{"compound": "O vacancy near the nitrided SiO2/4H-SiC interface (polar faces)", "system": "0.4 Å into the amorphous SiO2 from interface 1, the Si face, (0001), of 4H-SiC against nitrided SiO2, total charge 0, reaction: Si-Si + HF → Si-F + H-Si", "method": "HISS", "remark": "one path at one site in one model; may include a change elsewhere in the stack; not checked against measurements", "initial-state energy relative to the isolated neutral site and gas-phase HF [eV]": -0.16, "ETS relative to neutral site + HF(g) [eV]": 1.02, "ΔEFS vs. neutral site + HF(g) [eV]": -1.69}
{"compound": "a regular Al-O bond near the interface of amorphous Al2O3 on monolayer WSe2", "system": "1.8 Å into the amorphous Al2O3 from interface 1, total charge 0, reaction: among the atoms of Al-O + HF, a step that breaks Al-O and O-H and forms Al-F and O-H", "method": "HISS", "remark": "one path at one site in one model; an end point may not be fully relaxed; may include a change elsewhere in the stack; not checked against measurements", "initial-state energy relative to the isolated neutral site and gas-phase HF [eV]": -1.33, "ΔEFS vs. neutral site + HF(g) [eV]": -0.61}
{"compound": "oxygen monovacancy in the near-interface region of HfO2/SiO2 on (001) Si0.75Ge0.25 under Si-matched in-plane strain", "system": "0.7 Å into the amorphous SiO2 from interface 1, the upper (001) face of Si0.75Ge0.25 against SiO2, total charge 0, reaction: Si-Si + HF → Si-F + H-Si", "method": "hybrid DFT (HSE06)", "remark": "one path at one site in one model; not checked against measurements", "initial-state energy relative to the isolated neutral site and gas-phase HF [eV]": -0.16, "ETS relative to neutral site + HF(g) [eV]": 1.09}
{"compound": "regular Al-O bond near the interface of Al2O3 on GaN(0001)", "system": "1.1 Å into the amorphous Al2O3 from interface 2, the N face, (000-1), of GaN against Al2O3, total charge 0, reaction: among the atoms of Al-O + HF, a step that breaks Al-O and O-H and forms Al-O and O-H", "method": "r2SCAN+rVV10", "remark": "one path at one site in one model; not checked against measurements", "initial-state energy relative to the isolated neutral site and gas-phase HF [eV]": -0.31, "ΔEFS vs. neutral site + HF(g) [eV]": 0.07}